{"formula": "Ga₂NP", "sg": "P3m1", "case": "under biaxial strain of -0.5% in the (0001) plane", "xc": "PBEsol", "mean atomic volume [A^3/atom]": 15.4}
{"formula": "Al5BAs6", "sg": "P3m1", "xc": "MACE-MPA-0 (machine-learned potential)", "mean atomic volume [A^3/atom]": 22.1}
{"formula": "CuMg₂O₃", "sg": "Immm", "xc": "PBE", "mean atomic volume [A^3/atom]": 9.6}
{"formula": "ZrTa2Mo3C6", "sg": "P2/m", "case": "+2.4% biaxial strain in the (001) plane", "xc": "PET-MAD-S 1.6 (machine-learned potential)", "mean atomic volume [A^3/atom]": 11.2}